| crystal | symmetry | case | observed | method | remark | result |
|---|---|---|---|---|---|---|
| SiO<sub>2</sub> on 4H-SiC(0001) and (000-1) (model 3) | - | Si atom (bonded to 4 O at 1.61 to 1.63 Å; 5.3 Å into the amorphous SiO2 from the interface at the C face (000-1) of 4H-SiC) in a stack | - | r2SCAN ΔSCF on HSE06 geometries | atoms' shifts narrowly missed their lab check; one small model of the interface; the frozen core made Si's shifts 12% too large in test molecules; includes this model's interface dipole | core-level Si 2p binding-energy shift (relative to the mean line inside the 4H-SiC) 2.99 eV |
| thermal ALD of NiAl on Al/Ni-terminated NiAl(110) from NiCp(NO), then Al(CH3)2Cl, then H2 | - | doses: 10 Pa for 2 s then 100 Pa for 10 s then 100 Pa for 10 s, with 5 s purges | - | a mean-field microkinetic model on r2SCAN+rVV10//rev-vdW-DF2 (worse than guessing on published processes) | this model missed its lab check; the model has no sink for the precursor's carbon, so any that stays limits growth; saturation is unsure, as dense layers rebuild the surface; no growth of NiAl, with solid Al2O3 favoured; that may be false, as this functional puts deposition too far uphill; not yet steady | net Al growth per cycle (200 °C) 0.012 atoms/nm²; net Ni growth per cycle (200 °C) 0.00 atoms/nm²; net Al growth per cycle (300 °C) 0.19 atoms/nm²; net Ni growth per cycle (300 °C) 0.060 atoms/nm² |
| reaction Rh(EtCp)* + O* → Rh* + cyclo[C(CH2CH3)(O)CHCHCHCH]* on Rh(111) | - | - | - | r2SCAN+rVV10//rev-vdW-DF2 | the same calculation in rev-vdW-DF2 missed its lab check; the saddle is only one stage's, and another may be higher; a much lower path may exist; DFT didn't follow the whole path; the slab's lower magnetic state isn't used | activation barrier from the separately adsorbed reactants 1.92 eV |
| initially bare Al(100), after adsorbing 0.8 Cl per nm² | - | removal of one surface atom as AlCl(g), 1.27 nm² cell | - | r2SCAN+rVV10 | not checked against measurements; an upper bound | removal energy (at the easiest site found, with any ligands taken from the surface) 2.44 eV |
| the fcc Rh(111) / 1 atomic plane of bcc W(110) / fcc Rh(111) junction | - | listed from the bottom up, matched at 6:5:6 surface cells, strained by up to 2.6%, each crystal's close-packed rows turned from the last one's by 19° then 19°, the two leads twinned | - | r2SCAN + Landauer transport | this method missed its lab check on sharp joins of pure metals; an idealized interface; a layer is distorted or partly rebuilt; it has moments that may be an artifact | specific resistance 0.984 fΩ m²; mean electron reflection probability 68.7 %; Landauer conductance per area 0.6988 ×10¹⁵ S/m² |
| reaction Ru(cod)(CO)2* → Ru(cod)(CO)* + CO* on Ru(0001) | - | cod: 1,5-cyclooctadiene | - | RPBE//rev-vdW-DF2 | - | activation barrier from the adsorbed reactant 0.23 eV |
| NiCaN | P4<sub>2</sub>/mmc | - | a = 3.581, c = 7.01 Å | r2SCAN meta-GGA | - | lattice constant a 3.528 Å; lattice constant c 7.035 Å |
| one tin atom on free-standing monolayer 1H-MoSe<sub>2</sub> with one molybdenum vacancy | - | - | - | RPBE on r2SCAN+rVV10 geometries | the same calculation in r2SCAN+rVV10 missed its lab check | binding energy (at its deepest site, against the free atom, positive if bound) 3.94 eV; energy relative to the free atom (at the transition state for passing through) -2.23 eV; energy relative to an adatom on the pristine sheet (at its deepest site) -3.36 eV; energy relative to an adatom on the pristine sheet (at the transition state for passing through) -1.64 eV |